{"formula": "spinel MgRh2O4", "sg": "Fd-3m", "case": "carriers: electrons, per-atom: 0.05", "xc": "PBEsol", "SC transition temperature (electron-doped, 0.05 e⁻/atom) [K]": 1.3, "superconducting T_c from an anisotropic calculation with 0.05 excess electrons/atom [K]": 1.2, "λ at an electron doping of 0.05 e/atom": 0.38, "logarithmic average phonon frequency ω_log at a doping of 0.05 electrons per atom [meV]": 38.0}
{"formula": "alpha-germanium monoselenide", "case": "carriers: electrons, per-atom: 0.05", "xc": "PBEsol", "remark": "the doped crystal may be unstable", "SC transition temperature (electron-doped, 0.05 e⁻/atom) [K]": 1.2, "superconducting T_c from an anisotropic calculation with 0.05 excess electrons/atom [K]": 1.3, "λ at an electron doping of 0.05 e/atom": 0.51, "logarithmic average phonon frequency ω_log at a doping of 0.05 electrons per atom [meV]": 9.2}